Ge segregated at the Σ3 (112)[1-10] symmetric tilt grain boundary in fcc Rh, Γ = 1/0.71 atoms/nm² by RPBE (remark: only its sign in r2SCAN was checked against measurements) → Rice-Wang change in the work of separation per solute atom (negative if embrittling) (solute left where the cleavage finds it) -0.56 eV
Ni at the Σ11 (332)[1-10] symmetric tilt grain boundary of fcc Cu, Γ = 1/1.20 atoms/nm² by RPBE (remark: only its sign in r2SCAN was checked against measurements) → Rice-Wang change in the work of separation per solute atom (negative if embrittling) (solute at its most stable site on either fracture surface) 0.01 eV
Be at the coincidence interface of Cu(111) with bcc Ta(110), one solute atom per 0.78 nm², matched at 14:10 surface cells, rotated by 10.2°, Ta strained by 3.1% and -2.7% by DFT-PBEsol (remark: the same calculation in r2SCAN missed its lab check; an idealized interface, with no sites tried inside the Ta; the conductor would break within itself first) → Rice-Wang change in the work of separation per solute atom (negative if embrittling) (solute on the Cu fracture surface) 0.25 eV
Mg substituting for Ni at the Σ5 (310)[001] symmetric tilt grain boundary in fluorite NiSi2, one solute atom per 0.92 nm² by DFT-r2SCAN (remark: not checked against measurements; may depend strongly on the coverage; the fracture surfaces are metastable; the cut leaves faces that lie above the crystal's plain ones) → Rice-Wang change in the work of separation per solute atom (negative if embrittling) (solute at its most stable site on either fracture surface) -1.62 eV, change in the work of separation per area (solute at its most stable site on either fracture surface) -0.28 J/m², free-surface segregation energy from a substitutional site in bulk NiSi2 (negative if bound) (solute at its most stable site on either fracture surface) -4.67 eV
phosphorus at the coincidence interface joining Ir(111) to a graphene bilayer, one solute atom per 0.83 nm², matched at 13:16 surface cells, rotated by 13.9°, graphene strained by -0.5% and -0.5% by r2SCAN+rVV10 (remark: the same calculation in r2SCAN missed its lab check; an idealized interface, with no sites tried inside the graphene) → Rice-Wang change in the work of separation per solute atom (negative if embrittling) (solute on the Ir fracture surface) -1.30 eV, change in the work of separation per area (solute on the Ir fracture surface) -0.25 J/m²
Mo replacing Ru at the coincidence heterointerface of RuAl(110) and the Si-terminated (111) face of 3C-SiC, 1.64 nm² of interface per solute atom, surface cell ratio 13:20, relative rotation 16.1°, residual SiC strain 0.8% / -1.3% by RPBE (remark: the same calculation in r2SCAN missed its lab check; an idealized interface, with no sites tried inside the SiC; includes a transfer of charge that parted faces wouldn't have) → Rice-Wang change in the work of separation per solute atom (negative if embrittling) (solute on the SiC fracture surface) 1.12 eV
tetragonal MoSi$_{2}$(110)/graphene-bilayer coincidence interface with Al replacing Si, one solute atom per 0.71 nm², matched at 4:13 surface cells, rotated by 13.9°, graphene strained by 2.1% and 1.8% by rev-vdW-DF2 (remark: the same calculation in r2SCAN missed its lab check; an idealized interface, with no sites tried inside the graphene) → Rice-Wang change in the work of separation per solute atom (negative if embrittling) (solute on the MoSi2 fracture surface) 0.02 eV
Ti segregated at the Σ5 (210)[001] symmetric tilt grain boundary in fcc Al, Γ = 1/0.89 atoms/nm² by RPBE (remark: only its sign in r2SCAN was checked against measurements; may depend on the cell's size) → Rice-Wang change in the work of separation per solute atom (negative if embrittling) (solute at its most stable site on either fracture surface) 0.23 eV